Computed values

monoclinic ordered In0.5Ga0.5As0.25P0.25Sb0.5 [Pm] by DFT-PBE => calculated energy gap 0.00 eV
hexagonal YCl3 [P63/m], uniaxial strain ε = -1.6% along [0001] by HSE06@PBE => calculated energy gap 5.36 eV
trigonal ordered Ga0.5Al0.5As [P3m1], (0001) in-plane biaxial strain of -2.4%, no out-of-plane cell relaxation by HSEsol => calculated energy gap 1.68 eV
Ga4Sb3Bi [Cc] by PW91 => calculated energy gap 0.00 eV
Ba3ZrTi2O9 [P4/mmm], -3.6% biaxial strain in the (001) plane, other dimensions held by PBEsol0 => calculated energy gap 4.14 eV
tetragonal FeF2 [P42/mnm], uniaxial strain ε = +2% along [110] by DFT (LDA) (remark: not the ground state) => calculated energy gap 0.00 eV
rhombohedral NiCu [R-3m], in the PtCu lattice by LAK => calculated energy gap 0.00 eV
Mg2GeHgO4 [R3m] by AM05 => calculated energy gap 0.00 eV